{"formula": "Fd-3m Ge(100) covered by F-43m TmNiSb(100)", "xc": "r2SCAN+rVV10 with HSE06 band edges", "remark": "4f levels left out", "valence offset (film less substrate) [eV]": -0.167, "conduction offset (film less substrate) [eV]": -0.455}
{"formula": "R-3m SnSb2Te4(0001) on F-43m BP(110)", "xc": "r2SCAN+rVV10 with HSE06 band edges", "valence offset (film less substrate) [eV]": 0.448, "conduction offset (film less substrate) [eV]": -1.28}
{"formula": "C2/c Bi2Se3O10(100) covered by Pm-3m LaAlO3(110)", "xc": "r2SCAN+rVV10 with HSE06 band edges", "valence offset (film less substrate) [eV]": 0.823, "conduction offset (film less substrate) [eV]": 1.00}
{"formula": "C2/m Ga2O3(100) covered by R-3m SrNiF6(11-20)", "xc": "r2SCAN+rVV10 with HSE06 band edges", "valence offset (film less substrate) [eV]": -2.34, "conduction offset (film less substrate) [eV]": -2.67}
{"formula": "F-43m CdS(100) covered by Pm-3m BaSnO3(100), lattice match 2", "xc": "r2SCAN+rVV10 with HSE06 band edges", "valence offset (film less substrate) [eV]": -1.00, "conduction offset (film less substrate) [eV]": -0.527}
{"formula": "Pnma PrScO3(100) on Fd-3m Ge(110)", "xc": "r2SCAN+rVV10 with HSE06 band edges", "remark": "4f levels left out", "valence offset (film less substrate) [eV]": -3.86, "conduction offset (film less substrate) [eV]": 1.54}
{"formula": "Fd-3m Ge(110) covered by Cmcm Sr2Ta2O7(010)", "xc": "r2SCAN+rVV10 with HSE06 band edges", "valence offset (film less substrate) [eV]": -4.23, "conduction offset (film less substrate) [eV]": -0.545}
{"formula": "R-3m YOF(0001) covered by Fm-3m CaF2(111)", "xc": "r2SCAN+rVV10 with HSE06 band edges", "valence offset (film less substrate) [eV]": -2.80, "conduction offset (film less substrate) [eV]": 0.0330}
{"formula": "P31c Si3N4(10-10) covered by Pcca BiGaO3(001)", "xc": "r2SCAN+rVV10 with HSE06 band edges", "valence offset (film less substrate) [eV]": 0.182, "conduction offset (film less substrate) [eV]": -3.02}
{"formula": "Pbcn MgTe2O5(010) covered by Pnma SrGd2O4(100)", "xc": "r2SCAN+rVV10 with HSE06 band edges", "remark": "4f levels left out", "valence offset (film less substrate) [eV]": -0.567, "conduction offset (film less substrate) [eV]": 1.25}
{"formula": "R-3 YI3(0001) covered by Cmcm Ta3N5(001)", "xc": "r2SCAN+rVV10 with HSE06 band edges", "valence offset (film less substrate) [eV]": 2.18, "conduction offset (film less substrate) [eV]": 1.03}
{"formula": "Pm-3m BaSnO3(100) covered by Fm-3m Ar(100)", "xc": "r2SCAN+rVV10 with HSE06 band edges", "valence offset (film less substrate) [eV]": -4.15, "conduction offset (film less substrate) [eV]": 3.68}
{"formula": "Pnma Sr3GeO(010) covered by Fm-3m SrO(100)", "xc": "r2SCAN+rVV10 with HSE06 band edges", "valence offset (film less substrate) [eV]": -3.40, "conduction offset (film less substrate) [eV]": 0.713}
{"formula": "P2/c GdTaO4(001) covered by Pnma YScO3(100)", "xc": "r2SCAN+rVV10 with HSE06 band edges", "remark": "4f levels left out", "valence offset (film less substrate) [eV]": 0.755, "conduction offset (film less substrate) [eV]": 1.46}
{"formula": "P4/nmm CaHBr(001) covered by Fm-3m SrO(100)", "xc": "r2SCAN+rVV10 with HSE06 band edges", "valence offset (film less substrate) [eV]": 2.48, "conduction offset (film less substrate) [eV]": 2.10}
{"formula": "P42/mnm SnO2(100) covered by P42/mcm AgTaF6(001)", "xc": "r2SCAN+rVV10 with HSE06 band edges", "valence offset (film less substrate) [eV]": 1.13, "conduction offset (film less substrate) [eV]": 3.48}
{"formula": "Fm-3m GeTe(100) covered by P41212 TeO2(101)", "xc": "r2SCAN+rVV10 with HSE06 band edges", "valence offset (film less substrate) [eV]": -3.11, "conduction offset (film less substrate) [eV]": 0.730}
{"formula": "I-4 ZnIn2Te4(100) covered by C2/m As2Te3(201)", "xc": "r2SCAN+rVV10 with HSE06 band edges", "valence offset (film less substrate) [eV]": 0.299, "conduction offset (film less substrate) [eV]": -0.482}
{"formula": "Pm-3m CsCl(110) covered by Ia-3 La2O3(110)", "xc": "r2SCAN+rVV10 with HSE06 band edges", "valence offset (film less substrate) [eV]": 1.08, "conduction offset (film less substrate) [eV]": -0.600}
{"formula": "Cmc21 Bi2SiO5(100) covered by P63/mmc CuScO2(11-20)", "xc": "r2SCAN+rVV10 with HSE06 band edges", "valence offset (film less substrate) [eV]": 2.13, "conduction offset (film less substrate) [eV]": 2.04}
{"formula": "Pbcm CaNb2O4(010) covered by Pbcn MgNb2O6(100)", "xc": "r2SCAN+rVV10 with HSE06 band edges", "valence offset (film less substrate) [eV]": -4.66, "conduction offset (film less substrate) [eV]": -1.57}
{"formula": "Fd-3m Ca2Ta2O7(110) on P42/nmc ZrO2(100), fit 2", "xc": "r2SCAN+rVV10 with HSE06 band edges", "valence offset (film less substrate) [eV]": 1.27, "conduction offset (film less substrate) [eV]": -0.712}
{"formula": "P4/nmm CaHCl(001) covered by C2/c Bi2Ti4O11(100)", "xc": "r2SCAN+rVV10 with HSE06 band edges", "valence offset (film less substrate) [eV]": -0.686, "conduction offset (film less substrate) [eV]": -2.05}
{"formula": "P-421m BaSe3(101) covered by R-3m Ge4As2Te7(0001)", "xc": "r2SCAN+rVV10 with HSE06 band edges", "valence offset (film less substrate) [eV]": 0.815, "conduction offset (film less substrate) [eV]": -0.878}
{"formula": "F-43m BeTe(110) on Pm-3m SrTiO3(100), fit 4", "xc": "r2SCAN+rVV10 with HSE06 band edges", "valence offset (film less substrate) [eV]": 2.82, "conduction offset (film less substrate) [eV]": 1.87}
{"formula": "F-43m AlP(110) on C2/c YNbO4(010)", "xc": "r2SCAN+rVV10 with HSE06 band edges", "valence offset (film less substrate) [eV]": 3.45, "conduction offset (film less substrate) [eV]": 0.535}
{"formula": "F-43m InP(110) on Pnma LaLuO3(100)", "xc": "r2SCAN+rVV10 with HSE06 band edges", "valence offset (film less substrate) [eV]": 2.12, "conduction offset (film less substrate) [eV]": -3.05}
{"formula": "Fd-3m ZnAl2O4(100) covered by Fm-3m NaBr(100)", "xc": "r2SCAN+rVV10 with HSE06 band edges", "valence offset (film less substrate) [eV]": 0.918, "conduction offset (film less substrate) [eV]": 0.216}
{"formula": "Pnma MoO3(100) covered by P63/mmc LaSeF(10-10)", "xc": "r2SCAN+rVV10 with HSE06 band edges", "valence offset (film less substrate) [eV]": 2.87, "conduction offset (film less substrate) [eV]": 2.11}
{"formula": "I-42m Cu2ZnSiTe4(110) covered by Fd-3m C(110)", "xc": "r2SCAN+rVV10 with HSE06 band edges", "valence offset (film less substrate) [eV]": -0.990, "conduction offset (film less substrate) [eV]": 3.44}
{"formula": "Pnma CuSbS2(001) covered by R-3m TlBiS2(01-12)", "xc": "r2SCAN+rVV10 with HSE06 band edges", "valence offset (film less substrate) [eV]": 0.519, "conduction offset (film less substrate) [eV]": -0.724}
{"formula": "F-43m ZnTe(110) on I-42d CuInTe2(110)", "xc": "r2SCAN+rVV10 with HSE06 band edges", "valence offset (film less substrate) [eV]": -0.371, "conduction offset (film less substrate) [eV]": 0.832}